| Formula | Symmetry | Theory | Remark | Magnetic moment per atom [μB per atom] |
|---|---|---|---|---|
| GaSeI | Pmn21 | HSE06+D3 | - | 0.00 |
| CuInGeSiAs4 | I-4, no. 82 | r2SCAN | - | 0.00 |
| sulvanite-type Cu3NbTe4 | - | r2SCAN+rVV10 | - | 0.00 |
| ZnBeSe2 | I-42d, no. 122 | r2SCAN | - | 0.00 |
| ScHO | P2_1/c, no. 14 | r2SCAN+D4 | - | 0.00 |
| K2PdAs2 | Cmcm | r2SCAN | - | 0.00 |
| La2AlO3N | I4mm, no. 107 | r2SCAN | - | 0.00 |
| KTaSe2 | P6_3/mmc, no. 194 | r2SCAN | - | 0.00 |
| CaMg2P2 | P-3m1, no. 164 | r2SCAN+rVV10 | - | 0.00 |
| La2IrAs | R-3m, no. 166 | r2SCAN+rVV10 | - | 0.00 |
| K2Pb2S3 | I213 | r2SCAN | - | 0.00 |
| Na2PtH5 | P4/mmm, no. 123 | r2SCAN | - | 0.00 |
| CH2N2 | Fdd2, no. 43 | r2SCAN | - | 0.00 |
| LuMgPb | I4/mmm, no. 139 | r2SCAN+rVV10 | - | 0.00 |
| zavaritskite (bismuth oxide fluoride) | P4/nmm, no. 129 | r2SCAN+rVV10 | - | 0.00 |
| Li6Cu8Zn15 | R-3m | r2SCAN | - | 0.00 |
| Y2ThSbO4 | P4/mmm | r2SCAN+rVV10 | - | 0.00 |
| YPt2Al2 | P4/nmm | r2SCAN | - | 0.00 |
| MnRhAl2 | P4/mmm, no. 123 | r2SCAN | - | 0.65 |
| Y2Ru3Si5 | Ibam | r2SCAN | - | 0.00 |
| CsTlTe | P6_3mc, no. 186 | PBE | - | 0.00 |
| NaAg2Cl3 | I4/mmm | r2SCAN | - | 0.00 |
| CaSc5Al4 | P4/mmm | r2SCAN | - | 0.00 |
| LiCdPSe4 | I-4 | r2SCAN | - | 0.00 |
| TeSe2 | C2/m | optB86b-vdW | - | 0.00 |
| nitronium nitrate (N2O5) | P63/mmc | r2SCAN+rVV10 | - | 0.00 |
| L12 TiIr3 | - | r2SCAN | - | 0.00 |
| CsTlCl4 | I4_1/a, no. 88 | r2SCAN+rVV10 | - | 0.00 |
| Cs2Li3Br5 | C2/m | r2SCAN+rVV10 | - | 0.00 |
| Pb4Er4HgTe11 | C2/m, no. 12 | PBEsol | 4f moments left out | 0.00 |
| YThPb6 | Fm-3m, no. 225 | r2SCAN | - | 0.00 |
| PbGa2S4 | Cccm, no. 66 | r2SCAN | - | 0.00 |